Computed values

Compound  Symmetry  Case  Method  Result
Sc3Rh2In3  P-62m, hexagonal  Zn incorporated on the In sublattice, 1 in every 9 substituted  PBEsol  density of states within about 0.4 eV of the Fermi level 0.621 states/eV per atom
CoNi3Cu2(0001) slab  P-3m1, trigonal  18.2-Å-thick slab  EAM (force field)  surface energy 1.9 J/m²